We ran MACE-MPA-0 (machine-learned potential) on Sn5Ge7 [Cm] and found that its bulk modulus B_0 is 52 GPa.
When LiCaGa [P-6m2] is calculated with PBEsol, the bulk modulus B_0 is 28 GPa.
We ran PBE on Ca3BAsO3 [P63/mmc] and found that its bulk modulus B_0 is 63 GPa.
When ScLu2AlO6 [P-6m2] is calculated with MACE-MPA-0+D3(BJ) (machine-learned potential), the bulk modulus B_0 is 171 GPa.
When TiSiO4 [Cmmm] is calculated with PBEsol, the bulk modulus B_0 is 256 GPa.
When YInN2 [I41/amd] is calculated with SevenNet-l3i5 (machine-learned potential), the bulk modulus B_0 is 144 GPa.
When Hf2CGe [Imm2] is calculated with MACE-MPA-0 (machine-learned potential), the bulk modulus B_0 is 89 GPa.
When In6GaN7 [R3m] is calculated with SevenNet-0 (machine-learned potential), the bulk modulus B_0 is 118 GPa.